Relaxed structures from a DFT study of the aqueous equilibrium [WO3(OH)]⁻ + C2H5NO2 ⇌ [WO2(C2H4NO2)(OH)2]⁻; ligand, in any protonation state: acetohydroxamate

They can include metastable forms and fragments. Learned potentials proposed many of the starting structures.

A dissolved species (2 C, 6 H, 1 N, 6 O and 1 W atoms, charge -1, singlet), relaxed in B3LYP-D4 in a continuum of water:
16
pbc="F F F"
W 1.393 -1.443 0.178
C -1.15 2.202 -0.644
C -0.513 0.912 -0.245
O 0.686 0.624 -0.543
N -1.212 0.026 0.445
O -0.63 -1.144 0.806
H -1.124 2.288 -1.741
H -2.188 2.271 -0.294
H -0.563 3.035 -0.225
O 2.952 -1.15 -0.56
O 1.464 -3.032 0.91
O 0.548 -1.96 -1.537
O 1.819 -0.371 1.786
H -2.18 0.163 0.733
H -0.401 -2.15 -1.495
H 1.098 -0.272 2.425

A dissolved species (2 C, 4 H, 1 N, 5 O and 1 W atoms, charge -1, singlet), relaxed in B3LYP-D4 in a continuum of water:
13
pbc="F F F"
W 1.676 -0.874 -1.256
C -1.93 0.943 0.692
C -0.636 0.319 0.3
O -0.321 0.074 -0.907
N 0.257 -0.014 1.211
O 1.414 -0.581 0.776
H -2.013 1.926 0.204
H -2.007 1.063 1.781
H -2.755 0.312 0.329
O 3.246 -1.569 -0.835
O 0.849 -2.155 -2.147
O 2.057 0.446 -2.366
H 0.161 0.11 2.219

A dissolved species (2 C, 8 H, 1 N, 7 O and 1 W atoms, charge -1, singlet), relaxed in B3LYP-D4 in a continuum of water:
19
pbc="F F F"
W 0.635 0.716 -2.162
C -0.959 -1.185 2.492
C -0.789 -1.07 1.001
O -1.772 -1.078 0.221
N 0.465 -0.944 0.56
O 0.771 -0.901 -0.759
H -1.485 -2.126 2.718
H -1.59 -0.354 2.842
H -0.002 -1.166 3.031
O 2.362 1.181 -1.335
O -1.26 0.317 -2.051
O 0.458 2.287 -2.92
O -0.016 1.906 -0.131
O 1.147 -0.327 -3.467
H 1.257 -0.959 1.202
H 2.711 0.496 -0.746
H 0.518 1.719 0.658
H -1.515 -0.271 -1.294
H -0.936 1.758 0.141

A dissolved species (2 C, 6 H, 1 N, 6 O and 1 W atoms, charge -1, singlet), relaxed in B3LYP-D4 in a continuum of water:
16
pbc="F F F"
W 0.5 1.304 1.201
C 0.045 -1.187 -2.354
C 0.46 -0.554 -1.064
O -0.219 0.48 -0.616
N 1.47 -1.015 -0.39
O 1.63 -0.263 0.784
H 0.076 -0.44 -3.163
H -0.993 -1.546 -2.272
H 0.702 -2.028 -2.61
O -1.242 2.147 1.196
O 0.869 1.28 2.918
O 1.498 2.584 0.552
O -1.007 -0.576 1.943
H -1.788 2.078 0.398
H -1.515 -0.941 1.2
H -0.485 -1.325 2.275

A dissolved species (2 C, 6 H, 1 N, 6 O and 1 W atoms, charge -1, singlet), relaxed in B3LYP-D4 in a continuum of water:
16
pbc="F F F"
W -1.736 -1.269 -0.661
C 2.332 1.66 0.43
C 0.917 1.173 0.587
O 0.424 0.91 1.708
N 0.221 1.026 -0.545
O -1.105 0.701 -0.546
H 2.447 2.596 0.998
H 2.607 1.837 -0.619
H 3.014 0.915 0.866
O -0.586 -1.59 -1.94
O -3.273 -0.682 -1.25
O -1.178 -1.259 1.215
O -2.335 -3.081 -0.299
H 0.619 1.241 -1.459
H -0.69 -0.453 1.51
H -1.677 -3.726 0.006

A dissolved species (2 C, 4 H, 1 N, 5 O and 1 W atoms, charge -1, singlet), relaxed in B3LYP-D4 in a continuum of water:
13
pbc="F F F"
W 1.063 -1.084 -0.996
C -1.451 0.876 1.905
C -0.617 0.559 0.709
O -0.047 -0.639 0.637
N -0.424 1.403 -0.249
O 0.406 0.823 -1.219
H -0.843 0.784 2.819
H -1.854 1.894 1.836
H -2.283 0.158 1.983
O 2.421 -1.657 -0.056
O 1.996 -0.628 -2.615
O 0.071 -2.438 -1.487
H 1.563 -0.053 -3.267

A dissolved species (2 C, 6 H, 1 N, 6 O and 1 W atoms, charge -1, singlet), relaxed in B3LYP-D4 in a continuum of water:
16
pbc="F F F"
W -1.674 -1.323 -0.662
C 2.406 1.626 0.4
C 0.962 1.216 0.497
O 0.351 1.176 1.588
N 0.37 0.879 -0.656
O -0.97 0.62 -0.731
H 3.009 0.955 1.031
H 2.507 2.646 0.801
H 2.788 1.602 -0.63
O -0.645 -1.819 -1.985
O -3.212 -0.689 -1.203
O -1.053 -1.172 1.192
O -2.198 -3.12 -0.145
H 0.857 0.926 -1.551
H -0.682 -0.3 1.459
H -2.816 -3.222 0.596

A dissolved species with 12 outer waters (2 C, 30 H, 1 N, 18 O and 1 W atoms, charge -1, singlet), relaxed in B3LYP-D4 in a continuum of water:
52
pbc="F F F"
W 0.49 -0.497 0.88
C -1.278 3.183 -1.02
C -0.976 1.892 -0.339
O 0.218 1.495 -0.145
N -1.959 1.125 0.085
O -1.67 -0.047 0.712
H -0.849 3.158 -2.033
H -2.358 3.369 -1.081
H -0.789 3.997 -0.464
O 2.22 -0.316 0.807
O 0.158 -1.992 1.73
O 0.283 -1.15 -0.938
O 0.319 0.695 2.48
H -2.946 1.359 -0.018
H -0.588 -1.456 -1.312
H -0.547 0.656 2.94
O -1.961 -1.888 -2.24
H -2.679 -1.879 -1.572
H -2.024 -1.038 -2.733
O -3.511 -1.925 0.078
H -4.408 -1.603 0.251
H -2.903 -1.2 0.369
O 1.048 0.264 -3.111
H 1.489 1.083 -2.792
H 0.828 -0.231 -2.279
O 2.971 -1.49 -3.952
H 2.269 -0.83 -3.717
H 2.571 -2.048 -4.635
O 3.122 -2.342 3.653
H 3.937 -2.492 4.152
H 2.844 -1.427 3.898
O -2.322 0.251 3.386
H -2.32 0.08 2.418
H -2.866 1.045 3.499
O -1.665 0.5 -3.649
H -0.689 0.525 -3.503
H -2.009 1.266 -3.166
O 2.304 0.231 4.273
H 1.908 0.289 5.156
H 1.558 0.415 3.645
O 0.931 3.37 2.269
H 0.85 3.575 1.326
H 0.715 2.408 2.322
O 2.196 2.45 -1.794
H 1.523 2.233 -1.111
H 1.951 3.331 -2.115
O 3.302 -2.863 -1.555
H 4.199 -3.229 -1.564
H 3.211 -2.401 -2.421
O -2.101 -3.651 1.836
H -2.707 -3.152 1.25
H -1.29 -3.098 1.842

A dissolved species with 12 outer waters (2 C, 30 H, 1 N, 18 O and 1 W atoms, charge -1, singlet), relaxed in B3LYP-D4 in a continuum of water:
52
pbc="F F F"
W 1.246 -0.172 1.066
C -1.402 3.11 -0.544
C -0.754 1.873 -0.022
O 0.491 1.822 0.255
N -1.474 0.789 0.173
O -0.885 -0.328 0.66
H -0.911 3.402 -1.484
H -2.475 2.962 -0.719
H -1.253 3.923 0.183
O 2.872 0.474 1.194
O 1.322 -1.855 1.593
O 1.375 -0.536 -0.856
O 0.633 0.619 2.723
H -2.472 0.729 -0.028
H 0.779 -1.241 -1.232
H -0.319 0.662 2.991
O 0.385 -2.653 4.064
H 0.748 -2.386 3.187
H 0.517 -3.612 4.104
O -2.518 -1.099 -2.291
H -2.163 -0.281 -2.724
H -3.079 -1.513 -2.964
O -0.264 -3.9 0.516
H -1.146 -3.548 0.766
H 0.355 -3.257 0.927
O -1.448 1.113 -3.489
H -0.48 1.187 -3.276
H -1.842 1.936 -3.165
O -0.161 -2.493 -1.905
H -1.043 -2.065 -2.021
H -0.247 -3.069 -1.111
O 4.343 1.825 -0.717
H 3.898 1.324 0.004
H 3.657 2.473 -0.992
O -2.289 -1.95 3.902
H -1.349 -2.238 4.001
H -2.507 -2.179 2.971
O 4.605 0.06 -2.815
H 4.529 0.69 -2.056
H 5.538 -0.199 -2.825
O 1.212 1.191 -2.953
H 1.311 0.579 -2.179
H 1.505 2.055 -2.603
O -1.936 0.737 3.627
H -2.535 1.031 2.925
H -2.13 -0.23 3.744
O -2.528 -2.4 1.175
H -1.988 -1.605 0.931
H -3.308 -2.379 0.6
O 2.107 3.357 -1.348
H 1.518 2.95 -0.671
H 1.962 4.313 -1.292
